Computed values

DFT (PBEsol) predicts that wurtzite AlN with 8.33% Be and 8.33% Ti on the cation sublattice (stress-free, one quasi-random Al40Be4Ti4N48 cell) has a longitudinal bulk acoustic wave velocity along the c axis, open circuit of 10.07 km s⁻¹.

hybrid DFT (HSE06) predicts that wurtzite AlN with 12.5% B and 12.5% La on the cation sublattice (stress-free, one quasi-random Al36B6La6N48 cell) has a longitudinal bulk acoustic wave velocity along the c axis, open circuit of 8.87 km s⁻¹.

DFT (r2SCAN) gives wurtzite AlN with 25% Mg and 12.5% Ta on the cation sublattice ((0001) film at +2% biaxial strain, one quasi-random Al30Mg12Ta6N48 cell) (remark: not checked against measurements) a longitudinal bulk acoustic wave velocity along the c axis, open circuit of 7.52 km s⁻¹.

DFT (LDA) gives wurtzite-structure AlN with 6.25% anion-site occupancy by oxygen and 2.08% charge-compensating metal-site vacancies ((0001) film at 0% biaxial strain, Al47N45O3 cell) (remark: not checked against measurements) a longitudinal bulk acoustic wave velocity along the c axis, open circuit of 10.74 km s⁻¹.

DFT (r2SCAN) gives gadolinium-doped wurtzite Al$_{0.75}$Sc$_{0.25}$N (4.17% of cation sites) (stress-free, one quasi-random Al34Sc12Gd2N48 cell) a longitudinal bulk acoustic wave velocity along the c axis, open circuit of 8.84 km s⁻¹.

DFT (LDA) predicts that wurtzite GaN with 8.33% Zn and 8.33% Si on the cation sublattice ((0001) film at +2% biaxial strain, one quasi-random Ga40Zn4Si4N48 cell) (remark: not checked against measurements) has a longitudinal bulk acoustic wave velocity along the c axis, open circuit of 7.91 km s⁻¹.

DFT (PBEsol) gives wurtzite GaN with 8.33% Zn and 8.33% Ti on the cation sublattice (stress-free, one quasi-random Ga40Zn4Ti4N48 cell) (remark: not checked against measurements) a longitudinal bulk acoustic wave velocity along the c axis, open circuit of 7.64 km s⁻¹.

r²SCAN+rVV10 gives Zr-doped wurtzite AlN with Zr on 6.25% of cation sites and charge-compensating vacancies on 2.08% of cation sites ((0001) film at +3% biaxial strain, one quasi-random Al44Zr3N48 cell) (remark: not checked against measurements) a longitudinal bulk acoustic wave velocity along the c axis, open circuit of 9.51 km s⁻¹.

hybrid DFT (HSE06) gives wurtzite AlN with Sr on 25% of the cation sites and Ti on 25% of the cation sites (stress-free, one quasi-random Al24Sr12Ti12N48 cell) a longitudinal bulk acoustic wave velocity along the c axis, open circuit of 7.35 km s⁻¹.

DFT (PBEsol) predicts that wurtzite GaN in which Be replaces 6.25% of the cations and 2.08% of the N sites are left vacant for charge compensation (stress-free, one quasi-random Ga45Be3N47 cell) (remark: not checked against measurements) has a longitudinal bulk acoustic wave velocity along the c axis, open circuit of 7.91 km s⁻¹.

DFT (PBEsol) gives wurtzite AlN with 16.7% Mg and 16.7% Si on the cation sublattice ((0001) film at -1% biaxial strain, one quasi-random Al32Mg8Si8N48 cell) (remark: not checked against measurements) a longitudinal bulk acoustic wave velocity along the c axis, open circuit of 10.63 km s⁻¹.

DFT (PBEsol) predicts that wurtzite Al0.75Sc0.25N with B on 4.17% of the cation sites (stress-free, one quasi-random Al34Sc12B2N48 cell) has a longitudinal bulk acoustic wave velocity along the c axis, open circuit of 9.00 km s⁻¹.